First-principles data

MgB4 (Pnma) (+2.4% biaxial strain in the (100) plane) was studied in GGA-PBEsol, where its computed electronic band gap equals 0.31 eV.

LuNi3Si2 (lutetium nickel silicide) (P6/mmm) ((0001) plane strained biaxially by +0.5%) was studied in r²SCAN, where its out-of-plane strain ε⊥ for the (0001) orientation equals -0.292 %.

Within GGA-PBEsol, intermetallic UNi4Zn (F-43m) ((001) plane strained biaxially by +0.8%) is found to have a density of states within about 0.2 eV of the Fermi energy of 0.981 states/eV per atom, a ΔE vs. the undeformed cell of 1.156 meV/atom and an average in-plane normal stress (+ tensile, − compressive) of 1.855 GPa.

InAl4As4Sb (R3m) was studied in r²SCAN, where its hole eff. mass (directional harmonic avg.) equals 0.265 m_e.

InGa3PSb3 (Amm2) was studied in HSE, where its computed minimum direct energy gap equals 0.625 eV and its median optical transition energy equals 3.865 eV.

Within HSE, Ba2ScNbO6 (barium scandium niobium oxide) (Amm2) ((010) plane strained biaxially by -3%) is found to have a computed electronic band gap of 2.36 eV.

When unstrained Xe (solid, Fm-3m) is measured, the band gap is 9.32 eV (4.2 K, exciton absorption series limit). Within rVV10, xenon (Im-3m) (+1.2% shear, axes [001] and [110]) is found to have a computed minimum direct energy gap of 5.700 eV.

Within GGA-PBEsol, intermetallic Pt3PdNi4 (Pmm2) is found to have a longitudinal wave velocity of the polycrystalline aggregate of 4.844 km/s, a transverse elastic wave velocity in the polycrystal of 2.364 km/s and a Debye temperature ΘD from the average sound velocity of 337.6 K.

Cd6S2Se3Te (Pm) ([001] axis strained uniaxially by +0.8%) was studied in GGA-PBEsol, where its ΔE vs. the undeformed cell equals 0.270 meV/atom and its axial stress under uniaxial loading (tensile positive) equals 0.478 GPa.

Within M11, Au2HgSiS3Se (Cm) (at the lattice parameters of Ag2HgSiS3Se) (remark: doubtful) is found to have a computed minimum direct energy gap of 5.537 eV.

Within r²SCAN, LuBiO2 (lutetium bismuth oxide) (R-3m) ([0001] axis strained uniaxially by +0.75%) is found to have a density of states within about 0.2 eV of the Fermi energy of 0.114 states/eV per atom, a ΔE vs. the undeformed cell of 0.651 meV/atom and an axial stress under uniaxial loading (tensile positive) of 1.800 GPa.

Pt4Ag3Sn (I4/mmm) was studied in MACE-MPA-0 (machine-learned potential), where its E_f equals -0.13 eV per atom.